Calculated properties

HSE06 hybrid DFT run on La(SO₄)Br (#12) finished: calculated energy gap = 4.81 eV
HSE06 hybrid DFT run on NaBiCu₂O₄ (#129) finished: calculated energy gap = 2.69 eV
HSE06 hybrid DFT run on LiFeP₃O₉ (#19) finished: calculated energy gap = 4.20 eV
HSE06 hybrid DFT run on Sr₃WN₄ (#15) finished: calculated energy gap = 3.05 eV
r2SCAN+rVV10 run on Cs₂CaMgAs₂ (#72) finished: calculated energy gap = 1.64 eV
r2SCAN meta-GGA run on Ca₂GeN₂ (#64) finished: calculated energy gap = 0.00 eV
HSE06 hybrid DFT run on V₄SiSe₄S₄ (#216) finished: calculated energy gap = 1.42 eV
HSE06 hybrid DFT run on EuSn(AsO₄)₂ (#12) finished: calculated energy gap = 0.58 eV
HSE06 hybrid DFT run on LaAu₂AlGe (#129) finished: calculated energy gap = 0.00 eV
HSE06 hybrid DFT run on SrSeBr (Cmce) finished: calculated energy gap = 0.00 eV
GW (G0W0@r2SCAN) run on calcium metatantalate (#62) finished: calculated energy gap = 5.57 eV; vs experiment: CaTa2O6 (phase not stated): band gap = 4.0 eV
HSE06 hybrid DFT run on K₂LiPaTe₄ (#10) finished: calculated energy gap = 1.67 eV
HSE06 hybrid DFT run on Hf₂(CN₂)N₂ (#164) finished: calculated energy gap = 3.54 eV
HSE06 hybrid DFT run on C₉H₉Br₃N₂O₃ (#2) finished: calculated energy gap = 4.27 eV
HSE06 hybrid DFT run on RbMgP (#129) finished: calculated energy gap = 2.39 eV
r2SCAN+rVV10 run on YSc₂In₃Te₆ (#12) finished: calculated energy gap = 0.00 eV
HSE06 hybrid DFT run on Na₂PaU₂Se₆ (#12) finished: calculated energy gap = 0.81 eV
HSE06 hybrid DFT run on barium diphosphate (#1) finished: calculated energy gap = 7.22 eV
HSE06 hybrid DFT run on CsAuSe₂S (#15) finished: calculated energy gap = 2.09 eV
HSE06 hybrid DFT run on Cs₂ZrBi₂ (#72) finished: calculated energy gap = 0.63 eV
HSE06 hybrid DFT run on RbAmO₂ (#194) finished: calculated energy gap = 2.12 eV
r2SCAN+rVV10 run on Tl₂CdBr₃Cl (#71) finished: calculated energy gap = 2.66 eV
r2SCAN meta-GGA run on AlB (#160) finished: calculated energy gap = 0.00 eV
GW (G0W0@r2SCAN) run on Zn2SnO4 (P4122) finished: calculated energy gap = 3.70 eV